Ge11As9 (space group Pnnm) | HSE06 | calculated E<sub>g</sub>^dir: 1.90 eV
Y8Rh3Pd21 (space group P-6m2), interstitial B | r²SCAN | B binding energy (one added atom): 2.04 eV | effective volume of one added boron atom: 6.8 Å³ | net spin moment change of the simulation cell after inserting one boron atom: 3.11 Bohr magnetons
YZrAsS (space group P4/nmm), (001) surface | r²SCAN | work function Φ: 2.1 eV
hexagonal LaTlTe<sub>2</sub> (space group P6<sub>3</sub>/mmc) | r²SCAN+rVV10 | formation enthalpy: -1.3 eV/atom
Cs2CaLa2Ti4O13 (space group Cmc21) | r²SCAN | mass density: 5.35 g/cc | energy relative to competing phases: 0 meV per atom | cohesive energy per atom: 6.37 eV/atom
cubic Zn<sub>4</sub>SrS<sub>5</sub> (space group P2<sub>1</sub>3) | r²SCAN+rVV10 | total magnetic moment per atom: 0.0 μB/atom
cubic NbRaO<sub>3</sub>(310) surface (space group Pm-3m) | r²SCAN | work function Φ: 2.3 eV
cubic Ir<sub>3</sub>Th<sub>4</sub> (space group I-43d) | r²SCAN | formation enthalpy: -0.9 eV/atom
tetragonal Pt<sub>6</sub>La<sub>2</sub>Si (space group P4mm) | LDA | formation enthalpy: -1.0 eV/atom
orthorhombic nickel monophosphide(110) surface (space group Cmc2<sub>1</sub>), no spin | r²SCAN (remark: perhaps lowered by a distortion) | surface formation energy: 1.1 J/m²
monoclinic In<sub>8</sub>Ge<sub>6</sub>BPO<sub>28</sub>(120) surface (space group Cm) | r²SCAN | surface formation energy: 1.1 J/m²
IrOsSbTeSeS (space group P21), neutral Te vacancy, Te-rich | r²SCAN+rVV10 | ΔE<sub>f</sub>: 4.6 eV